First-principles data

Within HSE06 on r2SCAN+rVV10 geometries, HfO2:In (6.25 cat%) in the monoclinic P21/c phase with compensating V_O on 1.56% of sites (clamped to the polar phase's (111) plane at 0% biaxial strain, in its own lowest orientation, one quasi-random Hf30In2O63 cell) (remark: not checked against measurements; the monoclinic phase is strongly distorted) is found to have a top of the occupied states relative to that of the polar orthorhombic Pca2_1 film, anion-aligned of -0.09 eV and a ΔEC relative to the polar Pca21 film (aligned at the anions) of -0.06 eV.

the polar o-phase of ZrO2 (Pca2₁) (clamped to the polar phase's (011) plane at -2% biaxial strain, in its own lowest orientation) was studied in HSE06 on r2SCAN+rVV10 geometries (remark: not checked against measurements), where its top of the occupied states relative to that of the polar orthorhombic Pca2_1 film, anion-aligned equals 0.00 eV and its ΔEC relative to the polar Pca21 film (aligned at the anions) equals 0.00 eV.

Within HSE06 on r2SCAN+rVV10 geometries, ZrO2 in the monoclinic P21/c structure with 3.12% O-site vacancies, uncompensated (clamped to the polar phase's (001) plane at +2% biaxial strain, in its own lowest orientation, Zr32O62 cell) (remark: not checked against measurements) is found to have a top of the occupied states relative to that of the polar orthorhombic Pca2_1 film, anion-aligned of 0.57 eV and a ΔEC relative to the polar Pca21 film (aligned at the anions) of 0.02 eV.

Within HSE06 on r2SCAN+rVV10 geometries, Y/Ta co-substituted HfO2 (monoclinic, P21/c) with cation fractions of 6.25% and 6.25%, respectively (clamped to the polar phase's (001) plane at +2% biaxial strain, in its own lowest orientation, one quasi-random Hf28Y2Ta2O64 cell) (remark: not checked against measurements) is found to have a top of the occupied states relative to that of the polar orthorhombic Pca2_1 film, anion-aligned of 0.08 eV and a ΔEC relative to the polar Pca21 film (aligned at the anions) of -0.10 eV.

lanthanum-doped HfO2, antipolar orthorhombic phase (Pbca), 12.5% of cation sites doped, 3.12% of oxygen sites vacant as compensation (clamped to the polar phase's (111) plane at 0% biaxial strain, in its own lowest orientation, one quasi-random Hf28La4O62 cell) was studied in HSE06 on r2SCAN+rVV10 geometries (remark: not checked against measurements), where its top of the occupied states relative to that of the polar orthorhombic Pca2_1 film, anion-aligned equals -0.16 eV and its ΔEC relative to the polar Pca21 film (aligned at the anions) equals -0.32 eV.

Ce:ZrO2 in the antipolar Pbca phase, 12.5 cation% Ce (clamped to the polar phase's (001) plane at +2% biaxial strain, in its own lowest orientation, one quasi-random Zr28Ce4O64 cell) was studied in HSE06 on r2SCAN+rVV10 geometries (remark: not checked against measurements), where its top of the occupied states relative to that of the polar orthorhombic Pca2_1 film, anion-aligned equals -0.10 eV and its ΔEC relative to the polar Pca21 film (aligned at the anions) equals 0.02 eV.

Within HSE06 on r2SCAN+rVV10 geometries, t-phase Hf0.5Zr0.5O2 (P42/nmc) with 12.5% Sc (cation-site basis) and 3.12% compensating O vacancies (O-site basis) (clamped to the polar phase's (111) plane at -2% biaxial strain, in its own lowest orientation, one quasi-random Hf14Zr14Sc4O62 cell) (remark: not checked against measurements; the polar phase is strongly distorted) is found to have a top of the occupied states relative to that of the polar orthorhombic Pca2_1 film, anion-aligned of -0.10 eV and a ΔEC relative to the polar Pca21 film (aligned at the anions) of 0.33 eV.

Within HSE06 on r2SCAN+rVV10 geometries, antipolar orthorhombic (Pbca) HfO2 with Sn on 6.25% of the cation sites (clamped to the polar phase's (001) plane at 0% biaxial strain, in its own lowest orientation, one quasi-random Hf30Sn2O64 cell) (remark: not checked against measurements) is found to have a top of the occupied states relative to that of the polar orthorhombic Pca2_1 film, anion-aligned of -0.12 eV and a ΔEC relative to the polar Pca21 film (aligned at the anions) of -0.04 eV.

yttrium-doped HfO2, antipolar orthorhombic phase (Pbca), 12.5% of cation sites doped, 3.12% of oxygen sites vacant as compensation (clamped to the polar phase's (111) plane at 0% biaxial strain, in its own lowest orientation, one quasi-random Hf28Y4O62 cell) was studied in HSE06 on r2SCAN+rVV10 geometries (remark: not checked against measurements), where its top of the occupied states relative to that of the polar orthorhombic Pca2_1 film, anion-aligned equals -0.07 eV and its ΔEC relative to the polar Pca21 film (aligned at the anions) equals 0.00 eV.

Within HSE06 on r2SCAN+rVV10 geometries, tetragonal (P42/nmc) HfO2 with Ca on 6.25% of the cation sites and compensating vacancies on 3.12% of the O sites (clamped to the polar phase's (001) plane at -2% biaxial strain, in its own lowest orientation, one quasi-random Hf30Ca2O62 cell) (remark: not checked against measurements; the tetragonal cell is distorted, and is tetragonal only on average) is found to have a top of the occupied states relative to that of the polar orthorhombic Pca2_1 film, anion-aligned of 0.12 eV and a ΔEC relative to the polar Pca21 film (aligned at the anions) of 0.64 eV.

Within HSE06 on r2SCAN+rVV10 geometries, t-phase ZrO2 (P42/nmc) with 6.25% Nd (cation-site basis) and 1.56% compensating O vacancies (O-site basis) (clamped to the polar phase's (111) plane at 0% biaxial strain, in its own lowest orientation, one quasi-random Zr30Nd2O63 cell) (remark: not checked against measurements; the tetragonal cell is distorted, and is tetragonal only on average; 4f levels left out) is found to have a top of the occupied states relative to that of the polar orthorhombic Pca2_1 film, anion-aligned of -0.01 eV and a ΔEC relative to the polar Pca21 film (aligned at the anions) of 0.71 eV.